crystal & symmetry & system & theory & remark & substitution energy E$_{sub}$ [eV] \\
\hline
monoclinic ordered Sn$_{0.25}$Ge$_{0.5}$Si$_{0.25}$O$_{2}$ & C2 & bismuth replacing germanium, sublattice concentration 1/4 & MACE-MPA-0 (machine-learned potential) & - & 2.99 \\
Ge2SbAuTe5 & P3m1 & Pb substituting for Sb, 1 in 4 & rev-vdW-DF2 & - & -0.43 \\
Li2Si & R-3m & Cd substituting for Li (11-fold site), 1 in 16 & PET-MAD-S 1.6 (machine-learned potential) & - & 0.42 \\
rhombohedral Mg$_{2}$TiGeO$_{6}$ & R3 & gallium replacing germanium, sublattice concentration 1/4 & PBE & doubtful: it includes the strain energy of another functional's geometry & 1.73 \\